{"compound": "Cs₂MgI₃Cl", "space_group": "No. 71", "method": "DFT (LDA)", "remark": "doubtful: it includes the strain energy of another functional's geometry", "E_form [eV atom⁻¹]": -1.78}
{"compound": "Cu₂MnSiSe₄", "space_group": "No. 121", "system": "+1.6% equibiaxial strain in (001)", "method": "DFT (LDA)", "maximum site-projected spin moment [μB]": 4.098}